First-principles data

monoclinic HfO2 (P21/c), calcium on the hafnium site adjacent to tantalum on the hafnium site, charge 0, spin 1/2, about C1 symmetry, nucleus: O with 2 Hf at 2.04 to 2.11 Å, 1 O at 2.12 Å and 1 Ca at 2.35 Å, with the most spin; r2SCAN on HSE06 geometries (remark: this charge is never the stable one; in a test radical the isotropic part was over 25% off the all-electron value); ¹⁷O isotropic hyperfine coupling constant -78.6 MHz; axial component of the ¹⁷O hyperfine tensor, (A∥ − A_iso)/2 -90.5 MHz
monoclinic ZrO2, barium on the zirconium site, charge -1, spin 1/2, about C1 symmetry, nucleus: O with 2 Zr at 2.01 to 2.08 Å, 1 O at 2.05 Å and 1 Ba at 2.46 Å, 2.05 Å from the atom with the most spin; HSE06 (remark: this charge is never the stable one); ¹⁷O isotropic hyperfine coupling constant -65.3 MHz; axial component of the ¹⁷O hyperfine tensor, (A∥ − A_iso)/2 -74.4 MHz; quadrupolar coupling constant χ of oxygen-17 -6.73 MHz; quadrupole asymmetry parameter 0.31; Voronoi spin population of the atom 0.443 electrons; atomic s spin population ρ_s (PAW sphere) 0.011 electrons